{"compound": "interstitial H near the a-HfO2/a-In3GaZn2O8 interface", "system": "site in a-HfO2 at 6.2 Å from interface no. 2, bound to 1 O in the +1 state and to 3 Hf in the -1 state", "method": "r2SCAN", "remark": "one site in one model; one charge is only metastable; the H stays a proton, with its electrons on the stack's own atoms; a charge may be bound only by the small cell; the same calculation in HSE06 missed its lab check", "(+1/0) charge transition level above the a-In3GaZn2O8 VBM [eV]": 4.94}
{"compound": "O vacancy with added S near the amorphous Al2O3/amorphous In3GaZn2O8 interface", "system": "0.4 Å from interface 1 on the amorphous In3GaZn2O8 side", "method": "TASK", "remark": "one site in one model; a metastable level in HSE06; the glass itself may hold the carrier; the passivant doesn't stay bonded at the defect; includes a wider rearrangement of the stack; the same calculation in HSE06 missed its lab check", "(+3/+2) charge transition level above the a-In3GaZn2O8 VBM [eV]": 0.16}